Computed values

## Ca2Zn3In(010) surface [Cm], 9.1 Å film
r²SCAN+D3(BJ)-ATM results
γ_surf: 1.11 J m-2

## CaY2Ru(110) surface [P4/mmm], 9.6 Å film
HSE06 hybrid DFT results
workfunction: 3.13 eV

## SrCaSi(110) surface [F-43m], 5.2 Å film
HSE12s results
electron affinity χ: 2.37 eV

## Mg3Sc2Au2Zn [P-4m2], neutral Sc vacancy defect, 32-atom cell, from the pure elements
DFT (PBEsol) results
formation energy E_f: 1.14 eV